Computed values

- ZrSnSe4 in P2/m: PBE+D3(BJ) density of states within about 0.2 eV of the Fermi level 0.237 states/eV per atom
- B2 ScAg in Pm-3m, (110) surface, 7.3 Å film: r2SCAN+rVV10 density of states within about 0.2 eV of the Fermi level 1.088 states/eV per atom
- rocksalt scandium monoselenide, (001) surface, thickness t = 16.2 Å: DFT-PBEsol density of states within about 0.2 eV of the Fermi level 0.645 states/eV per atom
- InGaBi2 in P-4m2, no. 115: WC (remark: doubtful) density of states within about 0.2 eV of the Fermi level 0.244 states/eV per atom
- rocksalt nickel(II) oxide, (110) surface, thickness t = 4.4 Å: DFT-PBEsol (remark: not the ground state) density of states within about 0.2 eV of the Fermi level 0.611 states/eV per atom
- PdCuSn2 in Pnnm, no. 58: DFT-PBEsol density of states within about 0.2 eV of the Fermi level 0.345 states/eV per atom
- Zr2Au in I4/mmm, no. 139: WC (remark: doubtful) density of states within about 0.2 eV of the Fermi level 0.531 states/eV per atom
- NiCu4 in C2/m, (100) surface, 10.7 Å film: LDA (VWN) density of states within about 0.2 eV of the Fermi level 0.482 states/eV per atom
- Hf2ZrSe3Te3 in Cm: r2SCAN+rVV10 density of states within about 0.2 eV of the Fermi level 0.091 states/eV per atom
- Ni2In3, slab model of the (0001) surface, t ≈ 10 Å, outermost In atoms replaced with Ga: vdW-DF density of states within about 0.2 eV of the Fermi level 0.426 states/eV per atom
- CoFe in P2_1/m, no. 11, (010) surface, thickness t = 4.0 Å: DFT-PBEsol density of states within about 0.2 eV of the Fermi level 0.954 states/eV per atom, spin polarisation near the Fermi level -68.03 %, largest spin moment on one atom 2.833 μB
- Nb2CN in R-3m, (11-20) surface, 9.5 Å film: DFT-PBE density of states within about 0.2 eV of the Fermi level 0.484 states/eV per atom
- Si3C2Ge in I-4m2, (100) surface, 8.2 Å film: DFT-PBE density of states within about 0.2 eV of the Fermi level 0.197 states/eV per atom
- silver (Ag), slab model of the (0001) surface, ~14 Å thick: vdW-DF-C09 density of states within about 0.2 eV of the Fermi level 0.297 states/eV per atom
- HfPtSi2 in Pmn21, (100) surface, 4.1 Å film: DFT-PBE density of states within about 0.2 eV of the Fermi level 0.426 states/eV per atom
- TiVSi4 in Amm2, no. 38, (010) surface, thickness t = 3.5 Å: DFT-PBEsol density of states within about 0.2 eV of the Fermi level 1.238 states/eV per atom
- TaMoC2 in P-6m2, no. 187, (11-20) surface, thickness t = 7.3 Å: DFT (LDA) density of states within about 0.2 eV of the Fermi level 0.610 states/eV per atom
- NaHg in Cmcm, (001) surface, 5.4 Å film: DFT (LDA) density of states within about 0.2 eV of the Fermi level 0.413 states/eV per atom
- W2Mo3 in C2/m, no. 12, (100) surface, thickness t = 12.8 Å: DFT-PBEsol density of states within about 0.2 eV of the Fermi level 0.740 states/eV per atom
- BeNi3Al2, slab model of the (010) surface, film thickness ~12 Å, {110}-oriented with respect to the parent cubic axes, Ga in place of the outermost Al: DFT-PBE density of states within about 0.2 eV of the Fermi level 0.521 states/eV per atom
- gallium bismuthide (GaBi) in P4/nmm, no. 129: DFT-PBEsol density of states within about 0.2 eV of the Fermi level 0.316 states/eV per atom, mean Fermi velocity 6.454 10⁵ m/s
- calcium diantimonide (CaSb2) in P2_1/m, no. 11, (010) surface, thickness t = 6.4 Å: DFT-PBE density of states within about 0.2 eV of the Fermi level 0.868 states/eV per atom
- vanadium nitride (VN) in P6_3mc, no. 186, (11-20) surface, thickness t = 8.9 Å: DFT-PBEsol density of states within about 0.2 eV of the Fermi level 0.801 states/eV per atom
- BaMnAu2 in P4/mmm, (110) surface, 9.7 Å film: RPBE density of states within about 0.2 eV of the Fermi level 0.658 states/eV per atom, spin polarisation near the Fermi level -35.30 %, largest spin moment on one atom 4.060 μB
- C54 TiGe2 in Fddd: DFT (LDA) density of states within about 0.2 eV of the Fermi level 0.377 states/eV per atom
- TaMo2 in Fmmm, no. 69, (100) surface, thickness t = 6.3 Å: DFT-PBEsol density of states within about 0.2 eV of the Fermi level 1.345 states/eV per atom
- Ta2BP in R-3m, (11-20) surface, 10.0 Å film: r2SCAN+rVV10 density of states within about 0.2 eV of the Fermi level 0.314 states/eV per atom
- CoNi2Si6 in I4/mmm, no. 139, (100) surface, thickness t = 5.7 Å: DFT-PBE density of states within about 0.2 eV of the Fermi level 0.542 states/eV per atom
- LaSbTe in P4/nmm, no. 129, (100) surface, thickness t = 6.6 Å: DFT-PBE (remark: doubtful) density of states within about 0.2 eV of the Fermi level 0.847 states/eV per atom
- AgCu2AuSn2 in I4mm, no. 107, (100) surface, thickness t = 4.1 Å: DFT-PBEsol (remark: doubtful) density of states within about 0.2 eV of the Fermi level 0.495 states/eV per atom
- WMo in Cmmm, no. 65, (100) surface, thickness t = 7.9 Å: rev-vdW-DF2 density of states within about 0.2 eV of the Fermi level 1.313 states/eV per atom
- Pb4C3Ge in P3m1, no. 156: PW91 density of states within about 0.2 eV of the Fermi level 0.291 states/eV per atom